First-principles data

AuPt$_2$Sr$_6$ in P$\bar{3}$1m | r²SCAN+rVV10 | ΔH$_f$ -0.6 eV per atom